DFT results

crystal & symmetry & functional & volume [Å³/atom] \\
\hline
Sc$_6$AlSnB$_2$ & Fm$\bar{3}$m, #225 & GGA-PBE & 20.1 \\
BiTeI (bismuth telluroiodide) & P3m1, #156 & rev-vdW-DF2 & 38.3 \\
Mn$_2$MoAl & Fm$\bar{3}$m, #225 & r²SCAN & 14.5 \\
PbCl2-type barium bromide chloride & Pnma, #62 & HSE & 31.7 \\